Computed values

[rev-vdW-DF2] bond scission of adsorbed CH3CHC that gives CH2CHC* and H* on iridium (100): d(C–H) at the transition state for the bond being cleaved = 1.43 Å, magnitude of the imaginary vibrational wavenumber at the saddle point, slab kept rigid = 800 cm^-1, net Bader charge of the adsorbate at the transition state = -0.29 e, ZPE correction to the forward barrier = -0.14 eV
[rev-vdW-DF2] reaction Ni(iPr-amd)2* → Ni(CH3CH(CH2)NC(CH3)NCH(CH3)CH3)(iPr-amd)* + H* on Ni/Si-terminated NiSi(010) (axes b < a < c), iPr-amd: N,N'-diisopropylacetamidinate (remark: the surface itself rearranges): d(C–H) at the transition state for the bond being cleaved = 1.64 Å, magnitude of the imaginary vibrational wavenumber at the saddle point, slab kept rigid = 848 cm^-1, net Bader charge of the adsorbate at the transition state = -1.47 e, ZPE correction to the forward barrier = -0.16 eV